Simulation summary

Formula & Space group & System & Theory & Remark & Result \\
\hline
triclinic Ge$_8$S$_3$Se$_5$ & P1, #1 & neutral Ge monovacancy (V$_\text{Ge}$) (site 1 of 6), relative to the pure elements, supercell of 32 atoms & optB86b-vdW & doubtful: it includes the strain energy of another functional's geometry & defect formation enthalpy ΔH$_f$ 1.71 eV \\
HgZn2SSe2 & P3m1 & neutral S-on-Se antisite (next to 1 Hg and 3 Zn), 24-atom cell & DFT-PBEsol & - & calculated highest occupied to lowest unoccupied eigenvalue gap 0.016 eV \\
ZnCu4NiSe8 & R3m & - & WC & - & calculated band gap E$_g$ 0.00 eV \\
ZrS2 & R-3m & - & optB86b-vdW & - & cell volume per atom 22.7 Å3/atom \\
hexagonal Zr$_2$RuGa$_3$ & P6$_3$/mmc, #194 & - & PBEsol+DMFT & - & largest screened d-shell local moment in the paramagnetic phase 0.071 Bohr magnetons; maximum equal-time d-shell moment 1.502 Bohr magnetons \\
InTiF5 & Imm2 & (010) surface, 13.4 Å film & hybrid DFT (HSE06) & - & electron affinity 5.14 eV \\
cubic ScCoCuIn & F$\bar{4}$3m, #216 & neutral In monovacancy (V$_\text{In}$), supercell size: 32 atoms & PBEsol+DMFT & - & largest screened d-shell local moment in the paramagnetic phase 0.692 Bohr magnetons; maximum equal-time d-shell moment 1.509 Bohr magnetons \\
triclinic copper germanium telluride & P1, #1 & neutral Te-on-Ge antisite defect (Te$_\text{Ge}$) (site 3 of 4), supercell size: 24 atoms & DFT (LDA) & - & density of states N(E) averaged over approximately E$_F$ ± 0.4 eV 0.372 states/eV per atom \\
Pd$_5$Au$_7$ & - & (100) surface slab, film thickness ca. 13 Å, Miller–Bravais indices {10-12} in the underlying hexagonal lattice & DFT-PBEsol & - & a 2.829 angstrom; b 10.51 angstrom; mean nearest-neighbour distance 2.779 angstrom; thickness between the outermost atoms 11.23 angstrom \\
orthorhombic PdAu & Pmma, #51 & neutral Au monovacancy (V$_\text{Au}$), supercell size: 32 atoms & DFT (r2SCAN) & - & mean outward NN displacement Δr around the defect -0.045 angstrom; maximum atomic displacement in the host lattice 0.068 angstrom \\
AcBr2I & Cmcm & (110) surface, 8.9 Å film & TASK & - & electron affinity 1.57 eV \\
RbPdF6 & R-3m & (11-20) surface, 3.9 Å film & hybrid DFT (HSE06) & - & work function Φ 9.83 eV \\